G0W0 from r2SCAN, before the exciton run on CaO4Sn2 (space group Imma) finished: calculated G0W0 band gap without excitonic effects = 3.00 eV
G0W0 from r2SCAN, before the exciton run on TeSO5 (space group P-1) finished: calculated G0W0 band gap without excitonic effects = 5.84 eV
G0W0 from r2SCAN, before the exciton run on ZnIn2SnO6 (space group R3) finished: calculated G0W0 band gap without excitonic effects = 3.32 eV
G0W0 from r2SCAN, before the exciton run on sodium chloride (NaCl) finished: calculated G0W0 band gap without excitonic effects = 8.53 eV
G0W0 from r2SCAN, before the exciton run on LiGe2N3 (space group Cmc21) finished: calculated G0W0 band gap without excitonic effects = 4.78 eV
G0W0 from r2SCAN, before the exciton run on LaAuO3 (space group Pbcm) finished: calculated G0W0 band gap without excitonic effects = 3.69 eV
G0W0 from r2SCAN, before the exciton run on Mg2Ge3O8 (space group P4332) finished: calculated G0W0 band gap without excitonic effects = 6.45 eV
G0W0 from r2SCAN, before the exciton run on wurtzite-stannite CdGeLi2S4 finished: calculated G0W0 band gap without excitonic effects = 4.13 eV